[r2SCAN+U] NiFeNbO4F2 (Pm): heat of formation = -2.39 eV atom⁻¹
[hybrid DFT (HSE06)] C3S2 (Cmce): computed band gap = 2.43 eV
[DFT (r2SCAN)] GaTaO2 (Cmcm, orthorhombic): mass density = 7.00 g cm⁻³, energy relative to competing phases = 319 meV atom⁻¹, E_coh per atom = 6.00 eV atom⁻¹, Fermi-level density of states = 0.17 per eV per atom
[DFT (r2SCAN)] TiV6CrRu8 (Pm-3m): computed band gap = 0.00 eV
[DFT (r2SCAN)] CuNiMoO5 (C2/c, monoclinic): largest altermagnetic splitting between spin-up and spin-down bands = 0.24 eV, average AM spin splitting = 0.059 eV, E(lowest non-altermagnetic order) − E(lowest altermagnetic order) = 5.4 meV per magnetic atom
[DFT (r2SCAN)] Mn2CoAlC (P4/mmm, tetragonal), (100)-oriented surface: specific surface energy = 1.58 J/m^2
[DFT (r2SCAN)] Nb4Fe5Sb4 (P-43m), (111) surface: specific surface energy = 1.67 J/m^2
[DFT (r2SCAN)] ScNiSb (F-43m, cubic): shear modulus of elasticity = 7 GPa, elastic modulus = 20 GPa
[r2SCAN+rVV10] ordered ZnTe0.6Se0.4 (C2, monoclinic): net magnetic moment μ = 0.00 μB per atom
[DFT (r2SCAN)] Ca3MoO5 (Cc, monoclinic) (remark: the magnetic order is undecided): maximum on-site magnetic moment = 1.08 μB, magnetization = 0.20 T, min(E_non-FM) − EFM = 0.0 meV per magnetic atom
[hybrid DFT (HSE06)] BiRuO4 (Cmcm, orthorhombic): volume = 12.9 Å3/atom
[r2SCANh] gallium(III) telluride (Cc, monoclinic): volume = 32.0 Å3/atom
[DFT (r2SCAN)] Ga6Bi (R-3m): mass density = 5.81 g cm⁻³, E_coh per atom = 2.74 eV atom⁻¹, Fermi-level density of states = 0.024 per eV per atom
[DFT-PBEsol] SrCaFe3RuSi4 (P4/nmm, tetragonal): net magnetic moment μ = 0.00 μB per atom
[r2SCAN+rVV10] hafnium tetrafluoride (P21/c, monoclinic): net magnetic moment μ = 0.00 μB per atom
[DFT (r2SCAN)] SrNb2O5 (P4/mmm): mass density = 5.42 g cm⁻³, energy relative to competing phases = 43 meV atom⁻¹, E_coh per atom = 6.59 eV atom⁻¹, Fermi-level density of states = 0.16 per eV per atom
[DFT (r2SCAN)] YGe3N3 (C2, monoclinic): volume = 15.7 Å3/atom
[r2SCAN+rVV10] TiRu2P3 (Pnma), no spin: volume = 14.2 Å3/atom
[r2SCAN+rVV10] ZnB4Sb3 (P1, triclinic): mass density = 5.22 g cm⁻³, energy relative to competing phases = 70 meV atom⁻¹, E_coh per atom = 4.36 eV atom⁻¹, Fermi-level density of states = 0.05 per eV per atom
[DD-r2SCANH with spin-orbit coupling] LiAg2VO4 (Pmn21, orthorhombic): DD-r2SCANH minimum direct gap minus fundamental gap = 0.07 eV
[DFT-PBEsol] CaFeAs2 (P21/m, monoclinic): net magnetic moment μ = 0.00 μB per atom
[r2SCAN+U] vanadium monoxide (C2/m, monoclinic): heat of formation = -2.10 eV atom⁻¹ [experiment: VO (face-centred cubic, Fm-3m): formation enthalpy -431.8 kJ/mol, or -2.238 eV/atom (298 K)]
[r2SCAN+rVV10] ZrAg4As3 (R-3m, rhombohedral): heat of formation = -0.19 eV atom⁻¹
[r2SCAN+U] YFeSc2O6 (Pna21, orthorhombic): net magnetic moment μ = 0.00 μB per atom